crystal & space group & theory & volume [Å³/atom] \\
\hline
MgZrIrAl & F-43m, no. 216 & DFT-LDA & 16.0 \\
AgCuIn2Se4 & I-42m & B1WC & 25.4 \\